Computed values

When a freestanding (011)-oriented HfO₂ thin film 8 cation layers thick, cut from the ferroelectric orthorhombic Pca2_1 phase (polar axis [001], H₂O-covered surfaces (2 H₂O/37 Å² each)) is calculated with r²SCAN+rVV10 (remark: not checked against measurements; sensitive to the arrangement of H), the vacuum level of the positively polarized surface relative to the negatively polarized surface is -2.43 eV.